Beryllium incorporated on the dysprosium sublattice (Be(Dy)) in C-type dysprosium(III) oxide (lattice site of multiplicity 8 and Wyckoff letter a, bonded to 6 O, bond lengths averaging 2.28 Å) was studied in r2SCAN with HSE06 band edges + a polaron self-interaction correction (remark: this method missed its lab check on levels), where its zero phonon line (electron capture at charge 0) equals 3.97 eV, its relaxation energy (electron capture at charge 0) equals 1.11 eV, its mean phonon energy (electron capture at charge 0) equals 46 meV, its lower bound on the Huang Rhys factor (electron capture at charge 0) equals 24.1, its classical barrier to nonradiative capture (electron capture at charge 0) equals 1.84 eV and its emission width at 300 K (electron capture at charge 0) equals 0.63 eV.